Calculated properties

1. thermal ALD of MoSi2 on Mo/Si-terminated tetragonal MoSi2(110) from MoH2Cp2, then Si2Cl6, then H2, doses: 10 Pa for 2 s then 100 Pa for 10 s then 100 Pa for 10 s, with 5 s purges: a mean-field microkinetic model on rev-vdW-DF2 (worse than guessing on published processes) (remark: this model missed its lab check; the precursor already loosens a ligand as it lands; the model has no sink for the precursor's carbon, so any that stays limits growth; some by-products' volatility is assumed; no growth of MoSi2, with solid SiC favoured; that may be false, as this functional puts deposition too far uphill) net Mo growth per cycle (100 °C) 0.00 atoms/nm², net Si growth per cycle (100 °C) 0.00 atoms/nm²
2. thermal atomic layer deposition of Mo on the (111) face of molybdenum from bis(cyclopentadienyl)molybdenum(IV) dihydride and then H₂O, doses: 10 Pa for 2 s then 100 Pa for 10 s, with 5 s purges: a mean-field microkinetic model on r²SCAN+rVV10//rev-vdW-DF2 (worse than guessing on published processes) (remark: this model missed its lab check; the precursor already loosens a ligand as it lands; the model has no sink for the precursor's carbon, so any that stays limits growth; saturation is unsure, as dense layers rebuild the surface; self-limited growth) net Mo growth per cycle (400 °C) 2.4 atoms/nm²
3. MoI₄-then-NH₃ thermal ALD of Mo₂N on Mo/N-terminated β-Mo₂N (001), doses: 10 Pa for 2 s then 100 Pa for 10 s, with 5 s purges: a mean-field microkinetic model on optB88-vdW//rev-vdW-DF2 (worse than guessing on published processes) (remark: this model missed its lab check; the model lacks some of a nitride's states, so a lack of growth may be false; growth from the precursor alone may be false; saturation is unsure, as dense layers rebuild the surface; no growth of Mo2N; that may be false, as this functional puts deposition too far uphill) net Mo growth per cycle (100 °C) 0.00 atoms/nm², net N growth per cycle (100 °C) 0.00 atoms/nm², net Mo growth per cycle (200 °C) 0.051 atoms/nm², net N growth per cycle (200 °C) 0.051 atoms/nm²
4. thermal ALD of Mo5Si3 on Si-terminated Mo5Si3(110) from Mo(C6H6)2, then SiH4, then H2, doses: 10 Pa for 2 s then 100 Pa for 10 s then 100 Pa for 10 s, with 5 s purges: a mean-field microkinetic model on optB88-vdW//rev-vdW-DF2 (worse than guessing on published processes) (remark: this model missed its lab check; the model has no sink for the precursor's carbon, so any that stays limits growth; no growth of Mo5Si3, with solid SiC favoured; that may be false, as this functional puts deposition too far uphill; the lack of growth may be false, as a ligand can't leave in the model) net Mo growth per cycle (200 °C) 0.00 atoms/nm², net Si growth per cycle (200 °C) 0.00 atoms/nm², net Mo growth per cycle (300 °C) 0.00 atoms/nm², net Si growth per cycle (300 °C) 0.00 atoms/nm²